DFT results

When Mg$_2$ZnO$_3$ (magnesium zinc oxide) in Immm, #71 (external pressure of 4 GPa) is calculated with DFT-r2SCAN, the longest center-to-vertex distance in the Zn coordination polyhedron is 2.127 Å and the volumetric strain is -2.118 %.
When Sn$_3$ZnO$_4$ (tin zinc oxide) in Amm2, #38 is calculated with HSE06+D3, the longest center-to-vertex distance in the Zn coordination polyhedron is 2.024 Å.